First-principles data

glassy InGaZnO4, Ga atom (neighbours O at 1.83, 1.83 and 1.87 Å; nearest metal Zn at 2.91 Å; 2.07 Å from the defect) at an O vacancy holding one H (charge 0; as H on metal; the missing O was bonded to 1 Ga and 3 Zn; nearest metals Zn at 1.7 Å, Zn at 1.9 Å, Ga at 2.1 Å, Zn at 2.2 Å and In at 3.4 Å) by DFT (r2SCAN) (remark: not checked against measurements; a learned potential made the glass; it may ionize in a larger cell; this method's Ga and In couplings were 30 to 70% too small in two measured radicals; the isotropic part lacks core polarization; this form is never the stable one in HSE06) → ⁶⁹Ga Fermi-contact hyperfine constant 504 MHz, smallest-magnitude ⁶⁹Ga A-tensor principal value 471 MHz, intermediate-magnitude principal value of the ⁶⁹Ga hyperfine tensor 474 MHz, principal ⁶⁹Ga HFCC (largest in magnitude) 565 MHz
amorphous Ga-Zn mixed oxide with a molar Ga-to-Zn ratio of 5:1, Ga atom (neighbours O at 1.86, 1.92, 1.92, 2.04 and 2.13 Å; nearest metal Ga at 3.01 Å; 4.83 Å from the defect) at an O vacancy with two H 2.3 and 2.4 Å away (charge +1; as H2; the missing O was bonded to 3 Ga; the metals nearest to the vacant site are Ga at 1.7 Å, Ga at 2.6 Å, Ga at 2.8 Å, Ga at 2.9 Å and Ga at 3.4 Å) by LAK on r²SCAN geometries (remark: not checked against measurements; a learned potential made the glass; the isotropic part lacks core polarization; this form is never the stable one in HSE06) → ⁶⁹Ga Fermi-contact hyperfine constant 61.7 MHz, smallest-magnitude ⁶⁹Ga A-tensor principal value 59.5 MHz, intermediate-magnitude principal value of the ⁶⁹Ga hyperfine tensor 59.8 MHz, principal ⁶⁹Ga HFCC (largest in magnitude) 65.9 MHz